Relaxed structures from a DFT study of these cases:
- tricarbonyl(trimethylenemethane)ruthenium adsorbed on a full inhibitor layer of isopropanol (bound by iPrOH → C3H7O* + ½ H2; 3.4 per nm²) on bare Cu(111)
- the reaction Ru(tmm)(CO)3 → Ru(tmm)(CO)2* + CO* (Ru(tmm)(CO)3 = tricarbonyl(trimethylenemethane)ruthenium) at a full inhibitor layer of isopropanol (bound by iPrOH → C3H7O* + ½ H2; 3.4 per nm²) on bare Cu(111)
- tricarbonyl(trimethylenemethane)ruthenium adsorbed on a full inhibitor layer of isopropanol (bound by iPrOH → C3H7O* + ½ H2; 3.4 per nm²), less one molecule per cell, on bare Cu(111)
- the reaction Ru(tmm)(CO)3 → Ru(CO)3* + tmm* (Ru(tmm)(CO)3 = tricarbonyl(trimethylenemethane)ruthenium) at a full inhibitor layer of isopropanol (bound by iPrOH → C3H7O* + ½ H2; 3.4 per nm²), less one molecule per cell, on bare Cu(111)
- the reaction Ru(tmm)(CO)3 → Ru(tmm)(CO)2* + CO* (Ru(tmm)(CO)3 = tricarbonyl(trimethylenemethane)ruthenium) at a full inhibitor layer of isopropanol (bound by iPrOH → C3H7O* + ½ H2; 3.4 per nm²), less one molecule per cell, on bare Cu(111)

They can include metastable forms and reference structures, such as a clean host or a free molecule. Learned potentials proposed many of the starting structures, and made any amorphous part.

A slab (C19Cu108H34O7Ru), relaxed in r2SCAN+rVV10 with the first 54 atoms held:
169
Lattice="13.0813 0 0 -6.5407 11.3288 0 0 0 25" pbc="T T F"
Cu 2.907 0 6
Cu 7.267 0 6
Cu 11.628 0 6
Cu 0.727 1.259 6
Cu 5.087 1.259 6
Cu 9.448 1.259 6
Cu -1.454 2.518 6
Cu 2.907 2.518 6
Cu 7.267 2.518 6
Cu 0.727 3.776 6
Cu 5.087 3.776 6
Cu 9.448 3.776 6
Cu -1.454 5.035 6
Cu 2.907 5.035 6
Cu 7.267 5.035 6
Cu -3.634 6.294 6
Cu 0.727 6.294 6
Cu 5.087 6.294 6
Cu -1.454 7.553 6
Cu 2.907 7.553 6
Cu 7.267 7.553 6
Cu -3.634 8.811 6
Cu 0.727 8.811 6
Cu 5.087 8.811 6
Cu -5.814 10.07 6
Cu -1.453 10.07 6
Cu 2.907 10.07 6
Cu 1.454 0 8.056
Cu 5.814 0 8.056
Cu 10.174 0 8.056
Cu -0.727 1.259 8.056
Cu 3.634 1.259 8.056
Cu 7.994 1.259 8.056
Cu 1.454 2.518 8.056
Cu 5.814 2.518 8.056
Cu 10.174 2.518 8.056
Cu -0.727 3.776 8.056
Cu 3.634 3.776 8.056
Cu 7.994 3.776 8.056
Cu -2.907 5.035 8.056
Cu 1.454 5.035 8.056
Cu 5.814 5.035 8.056
Cu -0.727 6.294 8.056
Cu 3.634 6.294 8.056
Cu 7.994 6.294 8.056
Cu -2.907 7.553 8.056
Cu 1.454 7.553 8.056
Cu 5.814 7.553 8.056
Cu -5.087 8.811 8.056
Cu -0.727 8.811 8.056
Cu 3.634 8.811 8.056
Cu -2.907 10.07 8.056
Cu 1.454 10.07 8.056
Cu 5.814 10.07 8.056
Cu 13.065 0.002 10.096
Cu 10.901 1.235 10.134
Cu 2.152 1.256 10.091
Cu 6.542 1.26 10.139
Cu 4.369 2.481 10.103
Cu 8.717 2.499 10.099
Cu 2.168 3.772 10.093
Cu 6.558 3.766 10.128
Cu 10.895 3.751 10.088
Cu -0.001 5.022 10.09
Cu 4.331 5.011 10.104
Cu 8.712 5.033 10.109
Cu -2.222 6.286 10.099
Cu 6.542 6.276 10.084
Cu -0.004 7.51 10.105
Cu 4.339 7.539 10.085
Cu 8.71 7.532 10.092
Cu -2.176 8.818 10.099
Cu 2.178 8.779 10.079
Cu 6.55 8.798 10.104
Cu -4.38 10.063 10.088
Cu -0.008 10.064 10.088
Cu 4.363 10.077 10.093
Cu -2.165 11.323 10.098
Cu 2.155 11.322 10.098
Cu -0.029 2.506 10.17
Cu 2.169 6.276 10.159
Cu 2.929 2.485 12.091
Cu 0.687 3.731 12.131
Cu 5.087 3.744 12.108
Cu 9.434 3.79 12.111
Cu -1.491 5.045 12.06
Cu 5.063 6.264 12.071
Cu -1.482 7.537 12.113
Cu 7.22 7.613 12.133
Cu -3.641 8.822 12.09
Cu 0.715 8.765 12.07
Cu 5.078 8.795 12.078
Cu 2.91 10.035 12.065
Cu -5.807 10.059 12.139
Cu -3.624 11.32 12.071
Cu 0.769 11.276 12.14
Cu 9.433 1.189 12.15
Cu 0.775 1.275 12.182
Cu 5.07 1.299 12.215
Cu 7.319 2.524 12.224
Cu 11.532 2.523 12.238
Cu 2.969 4.986 12.199
Cu 7.209 4.983 12.168
Cu -3.6 6.311 12.202
Cu 0.655 6.315 12.22
Cu 2.914 7.557 12.194
Cu -1.498 9.988 12.162
Cu 5.065 11.282 12.197
O 1.441 4.951 13.524
O 7.879 6.312 13.488
O -0.693 11.244 13.498
O 0.089 0.062 13.599
C 3.104 7.831 13.988
H -0.842 3.06 14.102
Ru 9.271 2.509 14.384
C 9.138 0.632 14.46
H -2.337 5.042 14.527
C 11.528 2.473 14.696
C 7.459 2.888 14.748
H 5.556 5.843 14.694
H 5.868 7.591 14.681
H -5.124 10.281 14.692
H 0.557 9.297 14.777
H 1.926 1.393 14.924
H 11.854 1.472 14.92
H 3.297 3.696 14.918
C 1.376 4.677 14.938
C 7.625 6.382 14.896
H -1.183 8.952 14.87
O 2.612 10.873 14.865
C -5.924 11.011 14.884
C -0.696 11.05 14.921
H -2.826 10.87 15.021
H 0.821 3.74 15.06
C 6.157 6.643 15.139
O 3.265 8.032 15.104
H -4.801 8.414 15.089
H 5.56 9.584 15.103
H 4.314 1.203 15.212
O 6.42 3.119 15.209
C 10.206 4.429 15.242
H -0.354 5.943 15.15
C -0.384 9.602 15.244
H 6.631 0.363 15.335
H 7.869 5.4 15.306
H -3.506 7.228 15.276
H 3.357 5.392 15.423
C 4.504 0.157 15.464
C 2.774 4.471 15.486
C 8.527 7.436 15.506
C 1.251 0.862 15.601
C 0.613 5.787 15.635
H 1.167 6.726 15.603
C 10.763 3.192 15.669
C 6.068 10.342 15.7
H 9.581 4.96 15.945
H 0.505 1.565 15.973
H 5.316 11.063 16.027
H 5.93 6.688 16.208
H -0.289 9.458 16.323
H 1.835 0.505 16.453
C 9.921 2.406 16.506
H 2.733 4.161 16.533
H 4.466 0.047 16.551
H 8.405 7.479 16.592
H 6.488 9.863 16.588
H 0.433 5.527 16.681
H 10.24 1.415 16.806
H 9.236 2.91 17.178

A slab (C12Cu108H28O4), relaxed in r2SCAN+rVV10 with the first 54 atoms held:
152
Lattice="13.0813 0 0 -6.5407 11.3288 0 0 0 25" pbc="T T F"
Cu 2.907 0 6
Cu 7.267 0 6
Cu 11.628 0 6
Cu 0.727 1.259 6
Cu 5.087 1.259 6
Cu 9.448 1.259 6
Cu -1.454 2.518 6
Cu 2.907 2.518 6
Cu 7.267 2.518 6
Cu 0.727 3.776 6
Cu 5.087 3.776 6
Cu 9.448 3.776 6
Cu -1.454 5.035 6
Cu 2.907 5.035 6
Cu 7.267 5.035 6
Cu -3.634 6.294 6
Cu 0.727 6.294 6
Cu 5.087 6.294 6
Cu -1.454 7.553 6
Cu 2.907 7.553 6
Cu 7.267 7.553 6
Cu -3.634 8.811 6
Cu 0.727 8.811 6
Cu 5.087 8.811 6
Cu -5.814 10.07 6
Cu -1.453 10.07 6
Cu 2.907 10.07 6
Cu 1.454 0 8.056
Cu 5.814 0 8.056
Cu 10.174 0 8.056
Cu -0.727 1.259 8.056
Cu 3.634 1.259 8.056
Cu 7.994 1.259 8.056
Cu 1.454 2.518 8.056
Cu 5.814 2.518 8.056
Cu 10.174 2.518 8.056
Cu -0.727 3.776 8.056
Cu 3.634 3.776 8.056
Cu 7.994 3.776 8.056
Cu -2.907 5.035 8.056
Cu 1.454 5.035 8.056
Cu 5.814 5.035 8.056
Cu -0.727 6.294 8.056
Cu 3.634 6.294 8.056
Cu 7.994 6.294 8.056
Cu -2.907 7.553 8.056
Cu 1.454 7.553 8.056
Cu 5.814 7.553 8.056
Cu -5.087 8.811 8.056
Cu -0.727 8.811 8.056
Cu 3.634 8.811 8.056
Cu -2.907 10.07 8.056
Cu 1.454 10.07 8.056
Cu 5.814 10.07 8.056
Cu 2.155 1.247 10.098
Cu 6.53 1.237 10.108
Cu 10.903 1.23 10.096
Cu 0.008 2.51 10.136
Cu 4.364 2.487 10.101
Cu 8.715 2.502 10.078
Cu 2.169 3.78 10.102
Cu 6.546 3.778 10.106
Cu 10.897 3.76 10.076
Cu 0.002 5.026 10.103
Cu 4.337 5.02 10.105
Cu 8.709 5.027 10.113
Cu -2.206 6.28 10.105
Cu 2.168 6.275 10.114
Cu 6.546 6.278 10.099
Cu 0.002 7.526 10.104
Cu 4.356 7.541 10.077
Cu 8.71 7.524 10.101
Cu -2.178 8.815 10.101
Cu 2.175 8.8 10.078
Cu 6.547 8.793 10.136
Cu -4.384 10.053 10.099
Cu -0.012 10.067 10.105
Cu 4.361 10.071 10.096
Cu -2.175 11.316 10.101
Cu 2.15 11.316 10.115
Cu 6.527 11.316 10.108
Cu 9.438 1.247 12.126
Cu 2.913 2.492 12.092
Cu 7.282 2.508 12.105
Cu 11.587 2.518 12.11
Cu 9.456 3.721 12.11
Cu 5.081 3.762 12.115
Cu -1.483 5.006 12.102
Cu 5.062 6.291 12.097
Cu -1.459 7.528 12.114
Cu 2.915 7.572 12.113
Cu -3.633 8.8 12.095
Cu 0.742 8.785 12.095
Cu 5.048 8.78 12.111
Cu 2.896 10.047 12.124
Cu -3.643 11.311 12.081
Cu 0.752 1.277 12.188
Cu 5.053 1.314 12.183
Cu 0.681 3.718 12.179
Cu 7.223 4.947 12.183
Cu 2.977 5.031 12.176
Cu -3.564 6.272 12.181
Cu 0.683 6.342 12.185
Cu 7.22 7.579 12.179
Cu -1.493 9.978 12.177
Cu 7.284 10.02 12.192
Cu 0.793 11.315 12.192
Cu 5.011 11.312 12.176
O 13.038 -0.001 13.524
O 1.464 5.021 13.484
O 7.995 6.257 13.478
O -0.755 11.296 13.476
C 1.524 5.022 14.916
C 8.017 6.244 14.911
C -0.796 11.267 14.909
C 12.951 0.034 14.952
H 3.833 0.935 14.973
H 11.427 1.551 14.998
H -0.002 2.186 15.003
H 2.196 2.971 14.95
H 3.495 4.169 15.039
H 6.179 5.13 15.047
H 2.933 6.644 15.013
H 1.236 7.156 15.036
H -3.398 7.608 15.001
H -0.644 9.128 15.041
H 5.869 9.276 15.031
H 0.919 9.965 15.016
H -2.801 10.492 14.993
H 5.97 6.887 15.079
H 8.095 8.389 15.07
H 4.496 10.39 15.061
H 8.629 5.381 15.209
H 6.296 0.823 15.257
H 0.509 4.796 15.273
H -5.651 11.211 15.336
C 4.301 0.027 15.365
C -0.644 1.392 15.39
C 2.48 3.938 15.376
C 6.603 6.063 15.426
C 1.937 6.399 15.398
C 8.671 7.52 15.406
C -0.105 10.011 15.4
C 5.516 10.232 15.425
H 4.236 0.044 16.456
H -0.676 1.465 16.48
H 2.481 3.853 16.465
H 6.584 6.042 16.518
H 1.964 6.439 16.489
H 8.725 7.535 16.497
H -0.072 9.983 16.491
H 5.497 10.177 16.516

A slab (C19Cu108H34O7Ru), relaxed in r2SCAN+rVV10 with the first 54 atoms held:
169
Lattice="13.0813 0 0 -6.5407 11.3288 0 0 0 25" pbc="T T F"
Cu 2.907 0 6
Cu 7.267 0 6
Cu 11.628 0 6
Cu 0.727 1.259 6
Cu 5.087 1.259 6
Cu 9.448 1.259 6
Cu -1.454 2.518 6
Cu 2.907 2.518 6
Cu 7.267 2.518 6
Cu 0.727 3.776 6
Cu 5.087 3.776 6
Cu 9.448 3.776 6
Cu -1.454 5.035 6
Cu 2.907 5.035 6
Cu 7.267 5.035 6
Cu -3.634 6.294 6
Cu 0.727 6.294 6
Cu 5.087 6.294 6
Cu -1.454 7.553 6
Cu 2.907 7.553 6
Cu 7.267 7.553 6
Cu -3.634 8.811 6
Cu 0.727 8.811 6
Cu 5.087 8.811 6
Cu -5.814 10.07 6
Cu -1.453 10.07 6
Cu 2.907 10.07 6
Cu 1.454 0 8.056
Cu 5.814 0 8.056
Cu 10.174 0 8.056
Cu -0.727 1.259 8.056
Cu 3.634 1.259 8.056
Cu 7.994 1.259 8.056
Cu 1.454 2.518 8.056
Cu 5.814 2.518 8.056
Cu 10.174 2.518 8.056
Cu -0.727 3.776 8.056
Cu 3.634 3.776 8.056
Cu 7.994 3.776 8.056
Cu -2.907 5.035 8.056
Cu 1.454 5.035 8.056
Cu 5.814 5.035 8.056
Cu -0.727 6.294 8.056
Cu 3.634 6.294 8.056
Cu 7.994 6.294 8.056
Cu -2.907 7.553 8.056
Cu 1.454 7.553 8.056
Cu 5.814 7.553 8.056
Cu -5.087 8.811 8.056
Cu -0.727 8.811 8.056
Cu 3.634 8.811 8.056
Cu -2.907 10.07 8.056
Cu 1.454 10.07 8.056
Cu 5.814 10.07 8.056
Cu 6.543 1.245 10.134
Cu 10.873 1.233 10.133
Cu 2.16 1.251 10.079
Cu -0.013 2.515 10.076
Cu 4.376 2.488 10.1
Cu 8.709 2.513 10.113
Cu 2.178 3.773 10.092
Cu 6.557 3.782 10.104
Cu 10.881 3.763 10.1
Cu 0.01 5.022 10.115
Cu 4.355 5.002 10.102
Cu 8.728 5.018 10.127
Cu -2.214 6.287 10.078
Cu 2.164 6.272 10.126
Cu 6.543 6.29 10.091
Cu 0.01 7.502 10.105
Cu 8.705 7.533 10.088
Cu 4.345 7.561 10.122
Cu -2.167 8.804 10.088
Cu 2.179 8.779 10.09
Cu 6.528 8.801 10.129
Cu -4.392 10.054 10.098
Cu 0.004 10.075 10.121
Cu 4.363 10.069 10.094
Cu -2.173 11.315 10.09
Cu 2.153 11.317 10.099
Cu 6.521 11.32 10.102
Cu 2.88 0.002 12.078
Cu 0.717 1.273 12.117
Cu 2.913 2.483 12.076
Cu 7.246 2.543 12.139
Cu 11.606 2.49 12.124
Cu 0.763 3.705 12.132
Cu 2.962 4.952 12.149
Cu -1.489 5.067 12.074
Cu 7.266 5.068 12.147
Cu 5.089 6.276 12.069
Cu -1.44 7.527 12.095
Cu -3.623 8.819 12.069
Cu 0.72 8.751 12.084
Cu -1.482 9.967 12.137
Cu 2.878 10.013 12.065
Cu 11.586 0.044 12.164
Cu 9.404 1.189 12.165
Cu 5.023 1.265 12.16
Cu 5.117 3.748 12.165
Cu 9.479 3.766 12.242
Cu -3.577 6.322 12.159
Cu 2.894 7.559 12.19
Cu 7.237 7.616 12.154
Cu 5.032 8.758 12.186
Cu -5.747 10.098 12.184
Cu 0.651 6.206 12.335
Cu 0.771 11.282 12.278
O 2.314 6.228 13.543
O 5.808 10.085 13.492
O 8.079 6.507 13.562
O -1.029 11.217 13.556
C 8.165 1.1 14.034
C 6.269 2.824 14.099
C 8.635 3.5 14.129
C 7.654 2.453 14.162
Ru -0.708 3.941 14.177
H 9.205 1.035 14.354
H 5.516 2.106 14.388
C 1.058 3.321 14.387
H 6.055 3.838 14.428
H 8.267 4.466 14.434
H -3.2 8.223 14.449
H 7.588 0.292 14.47
H 9.596 3.244 14.561
H -3.309 10.534 14.622
H 4.61 6.372 14.781
H 3.579 10.105 14.779
H 3.457 0.93 14.947
O 2.053 2.99 14.908
H 4.033 4.695 14.904
C 8.457 6.698 14.937
H -4.815 8.826 14.88
H -1.173 8.921 14.865
C 5.732 10.174 14.926
H 0.078 0.79 15.007
C 2.487 6.186 14.966
C -1.277 11.072 14.96
H 10.808 0.378 15.103
C -0.982 5.553 15.095
C -4.054 8.081 15.121
H -5.292 10.805 15.135
H 9.245 5.966 15.16
H 1.182 7.852 15.246
H 2.903 8.277 15.167
C -2.753 11.256 15.226
C 3.889 5.711 15.275
H 5.913 9.162 15.311
H 0.352 9.711 15.266
C 4.353 10.644 15.33
H 1.76 5.467 15.357
C -0.727 9.744 15.428
C -6.288 11.126 15.431
H 5.814 0.54 15.481
C 2.184 7.547 15.543
C -1.416 2.977 15.615
H 6.485 7.185 15.635
H 6.852 5.458 15.711
O -1.099 6.483 15.775
C 7.27 6.457 15.846
H -3.706 8.241 16.144
H -2.997 11.093 16.278
H 4.085 5.722 16.35
H 4.185 10.515 16.401
H -0.919 9.582 16.491
H -6.322 11.208 16.52
O 11.266 2.433 16.553
H 2.232 7.531 16.634
H 7.567 6.562 16.892

A slab (C19Cu108H34O7Ru), relaxed in r2SCAN+rVV10 with the first 54 atoms held:
169
Lattice="13.0813 0 0 -6.5407 11.3288 0 0 0 25" pbc="T T F"
Cu 2.907 0 6
Cu 7.267 0 6
Cu 11.628 0 6
Cu 0.727 1.259 6
Cu 5.087 1.259 6
Cu 9.448 1.259 6
Cu -1.454 2.518 6
Cu 2.907 2.518 6
Cu 7.267 2.518 6
Cu 0.727 3.776 6
Cu 5.087 3.776 6
Cu 9.448 3.776 6
Cu -1.454 5.035 6
Cu 2.907 5.035 6
Cu 7.267 5.035 6
Cu -3.634 6.294 6
Cu 0.727 6.294 6
Cu 5.087 6.294 6
Cu -1.454 7.553 6
Cu 2.907 7.553 6
Cu 7.267 7.553 6
Cu -3.634 8.811 6
Cu 0.727 8.811 6
Cu 5.087 8.811 6
Cu -5.814 10.07 6
Cu -1.453 10.07 6
Cu 2.907 10.07 6
Cu 1.454 0 8.056
Cu 5.814 0 8.056
Cu 10.174 0 8.056
Cu -0.727 1.259 8.056
Cu 3.634 1.259 8.056
Cu 7.994 1.259 8.056
Cu 1.454 2.518 8.056
Cu 5.814 2.518 8.056
Cu 10.174 2.518 8.056
Cu -0.727 3.776 8.056
Cu 3.634 3.776 8.056
Cu 7.994 3.776 8.056
Cu -2.907 5.035 8.056
Cu 1.454 5.035 8.056
Cu 5.814 5.035 8.056
Cu -0.727 6.294 8.056
Cu 3.634 6.294 8.056
Cu 7.994 6.294 8.056
Cu -2.907 7.553 8.056
Cu 1.454 7.553 8.056
Cu 5.814 7.553 8.056
Cu -5.087 8.811 8.056
Cu -0.727 8.811 8.056
Cu 3.634 8.811 8.056
Cu -2.907 10.07 8.056
Cu 1.454 10.07 8.056
Cu 5.814 10.07 8.056
Cu 2.157 1.245 10.07
Cu 6.537 1.235 10.11
Cu -0.02 2.502 10.067
Cu 4.365 2.49 10.099
Cu 8.714 2.526 10.095
Cu 2.201 3.776 10.07
Cu 6.543 3.767 10.084
Cu 10.885 3.759 10.092
Cu -0.008 5.016 10.069
Cu 4.359 5.014 10.133
Cu 8.728 5.044 10.08
Cu -2.213 6.295 10.065
Cu 2.167 6.267 10.124
Cu 6.518 6.288 10.143
Cu 0 7.514 10.091
Cu 4.352 7.541 10.136
Cu 8.702 7.55 10.096
Cu -2.194 8.808 10.129
Cu 2.186 8.771 10.098
Cu 6.525 8.796 10.123
Cu -4.383 10.038 10.126
Cu -0.004 10.057 10.093
Cu 4.364 10.064 10.088
Cu -2.175 11.316 10.088
Cu 2.164 11.322 10.102
Cu 6.523 11.317 10.098
Cu 10.88 1.255 10.151
Cu 0.787 3.725 12.036
Cu 2.872 0.013 12.079
Cu 0.709 1.292 12.112
Cu 2.894 2.475 12.083
Cu 7.262 2.475 12.107
Cu 7.326 5.043 12.107
Cu -1.506 5.088 12.054
Cu -3.595 6.354 12.142
Cu -1.42 7.536 12.107
Cu 0.729 8.734 12.092
Cu -1.473 9.996 12.142
Cu 2.885 10.03 12.066
Cu 11.566 0.082 12.151
Cu 5.018 1.254 12.163
Cu 9.402 1.271 12.19
Cu -1.451 2.571 12.201
Cu 5.115 3.703 12.159
Cu 9.472 3.859 12.153
Cu 2.884 4.933 12.184
Cu 0.662 6.205 12.234
Cu 5.139 6.255 12.207
Cu 2.845 7.544 12.173
Cu 7.235 7.554 12.174
Cu 5.036 8.77 12.157
Cu -3.616 8.858 12.217
Cu -5.778 10.114 12.161
Cu 0.784 11.247 12.173
O 3.573 6.231 13.532
O 5.769 10.104 13.473
O -0.764 11.256 13.507
O 8.68 7.587 13.601
C 8.184 4.188 13.915
C 6.042 2.984 14.033
C 8.251 1.724 14.064
C 7.479 2.934 14.093
Ru -0.43 4.215 14.127
H 5.631 3.951 14.322
H 9.191 4.204 14.332
H 7.614 5.049 14.264
H 7.798 0.816 14.437
H 9.285 1.851 14.383
H 5.482 2.15 14.43
H 2.538 8.328 14.747
H -2.953 10.492 14.672
H 11.036 0.704 14.849
C 1.082 3.345 14.837
H -0.607 8.99 14.771
H 0.458 0.701 14.854
H 2.109 5.906 14.911
H 9.251 6.144 14.942
C 3.139 6.273 14.909
H 6.692 6.722 14.932
C 5.737 10.297 14.896
H 3.589 10.507 14.896
C -0.922 11.113 14.924
H 3.765 0.888 14.994
C 8.813 7.146 14.968
H -5.206 10.498 14.999
C -0.339 5.824 15.086
H -2.385 8.145 15.2
H 0.833 9.906 15.199
C -1.696 3.44 15.265
H 5.735 9.3 15.347
C -6.098 11.041 15.32
C 4.47 11.029 15.279
C -2.394 11.226 15.256
H 6.139 0.622 15.409
O 1.942 2.842 15.425
H 3.919 4.33 15.414
C 3.157 7.703 15.397
H 4.178 8.089 15.383
C -0.246 9.833 15.363
C 7.447 7.096 15.628
C -3.321 8.028 15.742
C 3.981 5.357 15.768
H 5.024 5.679 15.775
O -0.251 6.713 15.821
H 7.145 8.097 15.94
H -3.762 9.008 15.916
O 10.678 2.999 16.069
H -2.583 11.055 16.318
H 2.766 7.772 16.415
H -0.422 9.618 16.419
H 4.38 11.124 16.364
H -6.062 11.172 16.405
H 7.464 6.454 16.512
H -3.096 7.574 16.71
H 3.613 5.372 16.797

A slab (C12Cu108H28O4), relaxed in r2SCAN+rVV10 with the first 54 atoms held:
152
Lattice="13.0813 0 0 -6.5407 11.3288 0 0 0 25" pbc="T T F"
Cu 2.907 0 6
Cu 7.267 0 6
Cu 11.628 0 6
Cu 0.727 1.259 6
Cu 5.087 1.259 6
Cu 9.448 1.259 6
Cu -1.454 2.518 6
Cu 2.907 2.518 6
Cu 7.267 2.518 6
Cu 0.727 3.776 6
Cu 5.087 3.776 6
Cu 9.448 3.776 6
Cu -1.454 5.035 6
Cu 2.907 5.035 6
Cu 7.267 5.035 6
Cu -3.634 6.294 6
Cu 0.727 6.294 6
Cu 5.087 6.294 6
Cu -1.454 7.553 6
Cu 2.907 7.553 6
Cu 7.267 7.553 6
Cu -3.634 8.811 6
Cu 0.727 8.811 6
Cu 5.087 8.811 6
Cu -5.814 10.07 6
Cu -1.453 10.07 6
Cu 2.907 10.07 6
Cu 1.454 0 8.056
Cu 5.814 0 8.056
Cu 10.174 0 8.056
Cu -0.727 1.259 8.056
Cu 3.634 1.259 8.056
Cu 7.994 1.259 8.056
Cu 1.454 2.518 8.056
Cu 5.814 2.518 8.056
Cu 10.174 2.518 8.056
Cu -0.727 3.776 8.056
Cu 3.634 3.776 8.056
Cu 7.994 3.776 8.056
Cu -2.907 5.035 8.056
Cu 1.454 5.035 8.056
Cu 5.814 5.035 8.056
Cu -0.727 6.294 8.056
Cu 3.634 6.294 8.056
Cu 7.994 6.294 8.056
Cu -2.907 7.553 8.056
Cu 1.454 7.553 8.056
Cu 5.814 7.553 8.056
Cu -5.087 8.811 8.056
Cu -0.727 8.811 8.056
Cu 3.634 8.811 8.056
Cu -2.907 10.07 8.056
Cu 1.454 10.07 8.056
Cu 5.814 10.07 8.056
Cu 2.17 1.241 10.073
Cu 6.528 1.241 10.11
Cu 10.902 1.239 10.099
Cu -0.012 2.504 10.082
Cu 4.353 2.491 10.111
Cu 8.71 2.512 10.073
Cu 2.175 3.78 10.104
Cu 6.528 3.767 10.075
Cu 10.892 3.764 10.079
Cu -0.007 5.021 10.08
Cu 4.345 5.037 10.094
Cu 8.721 5.03 10.092
Cu -2.198 6.278 10.092
Cu 2.183 6.282 10.107
Cu 6.52 6.292 10.132
Cu -0.008 7.543 10.074
Cu 8.716 7.54 10.1
Cu -2.194 8.813 10.141
Cu 2.185 8.782 10.111
Cu 6.535 8.794 10.147
Cu -4.377 10.036 10.145
Cu -0.012 10.069 10.103
Cu 4.367 10.057 10.096
Cu -2.173 11.318 10.102
Cu 2.157 11.323 10.102
Cu 6.535 11.306 10.1
Cu 4.354 7.553 10.153
Cu 2.887 0.015 12.098
Cu 11.583 0.072 12.132
Cu 0.73 1.295 12.1
Cu 9.439 1.276 12.108
Cu 2.877 2.496 12.124
Cu 7.287 2.531 12.108
Cu 11.618 2.531 12.121
Cu 9.454 3.747 12.127
Cu 0.693 3.759 12.128
Cu 5.094 3.751 12.097
Cu -1.451 4.998 12.125
Cu 7.264 4.971 12.105
Cu 9.487 6.211 12.138
Cu 0.678 6.263 12.103
Cu -1.428 7.511 12.107
Cu 0.712 8.77 12.101
Cu 2.872 10.066 12.087
Cu 7.333 0.002 12.177
Cu 5.044 1.323 12.178
Cu 2.848 4.939 12.153
Cu 5.136 6.259 12.19
Cu 7.242 7.506 12.172
Cu 2.836 7.591 12.209
Cu -3.615 8.826 12.22
Cu 5.05 8.795 12.189
Cu -1.479 9.998 12.183
Cu -5.768 10.104 12.198
O 5.807 0.009 13.474
O 3.591 6.215 13.478
O 8.734 7.436 13.525
O 5.778 10.173 13.53
H 10.608 0.638 14.722
H -0.036 1.184 14.709
H 4.675 4.212 14.821
H -2.187 6.502 14.778
C 5.806 0.026 14.907
C 3.53 6.04 14.902
C 8.813 7.054 14.905
H 3.529 10.286 14.886
C 5.673 10.537 14.917
H 3.855 0.939 15.024
H 8.483 6.007 14.967
H 1.075 10.197 15.038
H -2.705 10.499 15.028
H -5.365 11.245 14.962
H 2.584 5.526 15.121
H 5.638 5.669 15.117
H -0.408 9.234 15.051
H 6.312 0.952 15.212
H 2.666 7.985 15.224
C 4.267 11.016 15.228
C 0.177 0.255 15.251
C 4.69 5.173 15.348
H 6.858 7.823 15.31
H 4.439 7.944 15.286
H -2.475 8.181 15.266
C 4.371 0.051 15.398
C -2.832 7.154 15.375
C 0.049 10.16 15.412
H 5.873 9.632 15.501
C 3.529 7.404 15.561
H -4.914 8.974 15.622
C 7.87 7.926 15.704
H 0.176 0.475 16.322
H 4.142 11.162 16.304
H 4.645 4.983 16.423
H -2.743 6.862 16.424
H 4.33 0.053 16.489
H 0.074 10.138 16.504
H 3.489 7.315 16.649
H 7.866 7.641 16.759
